optB86b-vdW run on Ga4SiGe3Te4 (space group Cm) finished: calculated electronic band gap = 0.30 eV
SG4 run on ZrRuCuZn (space group Pmmm) finished: density of states N(E) averaged over approximately EF ± 0.2 eV = 0.682 states/eV per atom, Fermi-surface average of vF = 3.760 10⁵ m/s
DFT-HSE06 run on HgCa2NAs (space group P4/mmm) finished: bulk modulus B0 = 70 GPa
DFT-HSE06 run on NbTiSb (space group I4mm) finished: density of states N(E) averaged over approximately EF ± 0.2 eV = 0.423 states/eV per atom, Fermi-surface average of vF = 4.897 10⁵ m/s
DFT-PBEsol run on Li2RbCsSe2 (space group P4mm) finished: bulk modulus B0 = 21 GPa
DFT-HSE06 run on Ag2Cu2TiS4 (space group I-42m) finished: E_f = -0.70 eV atom⁻¹
r²SCAN+rVV10 run on MoWTaHf (space group Pm) finished: cell volume per atom = 17.4 Å3/atom
DFT-HSE06 run on BaAgF6 (space group R-3m) finished: density of states N(E) averaged over approximately EF ± 0.2 eV = 0.618 states/eV per atom
M06-SX run on Zn3LaMg2 (space group P6/mmm) finished: calculated electronic band gap = 0.00 eV
r²SCAN+D3(BJ)-ATM run on CuCs5SbAs (space group R3m) finished: static k value = 14.4
DFT-PBEsol run on Zn2CdMg2S5 (space group R3m) finished: C13 = 44.31 GPa, C33 = 112.2 GPa, C44 = 17.44 GPa, Poisson's ratio (Voigt–Reuss–Hill average) = 0.349, polycrystalline longitudinal elastic wave velocity vl = 5.195 km/s, transverse acoustic velocity vT in polycrystalline form = 2.499 km/s
DFT (LDA) run on Ba2Au2Na2Te3Se (space group P1) (remark: doubtful: it includes the strain energy of another functional's geometry) finished: E_f = -0.99 eV atom⁻¹